With r2SCAN on r2SCAN+rVV10 geometries, we obtain for a Cl atom (bonded to B) of intact adsorbed BCl3 on (101) surface of α-cristobalite SiO2 with a single-silanol density of 4.9 nm⁻² (coverage 0.61 × 10¹⁴ cm⁻²) a Bader charge on Cl in the ground state of -0.71 e, a QTAIM charge of Cl in the presence of the core hole, including the hole's charge of 0.06 e and a Bader electron gain ΔN of the adsorbate in response to core ionization (overestimates the transferred charge) of 0.09.
Calculations on Ta in place of one Zr atom 1.1 Å below the Si-terminated ZrSi2(021) surface (axes c < a < b) with r2SCAN+rVV10 on rescaled rev-vdW-DF2 geometries (remark: the same calculation in rev-vdW-DF2 missed its lab check on pure metals) yield a substitutional formation energy E_form (Ta supplied by solid tantalum, Zr removed to solid zirconium) of 0.98 eV and an E_seg (vs. equivalent site 4.6 Å deep, negative when this site is preferred) of -0.13 eV.
With r2SCAN, we obtain for Ca substituting for Al at the (10-14) twin boundary in corundum Al2O3 (substituting for Al 0.2 Å from the boundary plane, charge -1, one solute atom per 0.67 nm²) (remark: not checked against measurements; no finite-size charge correction; the two grains differ in potential) a segregation energy relative to a substitutional site in bulk Al2O3 (negative = favorable segregation) of -1.61 eV.
With a mean-field microkinetic model on rev-vdW-DF2 (worse than guessing on published processes), we obtain for thermal ALD of Ir on Ir(211) from IrCp(CO)2, then N2H4 (doses: 10 Pa for 2 s then 100 Pa for 10 s, with 5 s purges) (remark: this model missed its lab check; every site acts as a step edge in the model; the precursor already loosens a ligand as it lands; the model has no sink for the precursor's carbon, so any that stays limits growth; self-limited growth, with solid C favoured) a net Ir deposition per ALD cycle at 100 °C of 0.23 atoms/nm² and a net Ir deposition per ALD cycle at 300 °C of 0.85 atoms/nm².
With r2SCAN, we obtain for W (space group Im-3m) (fully relaxed (123)[-1-11] shear deformation) a shortest W–W bond length at peak stress among bonds present in the unstrained crystal of 2.66 Å and a max. W-W interatomic distance at max. stress (zero-strain neighbor list) of 3.46 Å.
Calculations on the MoO2(NH2) adsorbate on the mixed molybdenum/nitrogen termination of beta-Mo2N(001) with rev-vdW-DF2 (remark: this method missed its lab check) yield a formation energy referenced to solid Mo and gas-phase NH3, H2O and H2 of -3.09 eV.
With optB88-vdW//r2SCAN+rVV10, we obtain for tricarbonyl(trimethylenemethane)ruthenium adsorbed on a full inhibitor layer of ethanethiol (bound by EtSH → C2H5S* + ½ H2; 5.0 per nm²) on clean (100) surface of TiN (supercell area of 1.78 nm²) (remark: not checked against measurements; its electronic state is in doubt) an E_ads of the molecule (negative = bound) of -0.53 eV.
With scalar-relativistic ωB97M-V, we obtain for a free pair of neutral molybdenum and cadmium atoms (lowest-lying state found, central collision (b = 0), energy in the centre-of-mass frame) (remark: not checked against measurements) a distance of closest approach at 1000 eV of 0.697 Å and a distance of closest approach at 3000 eV of 0.4947 Å.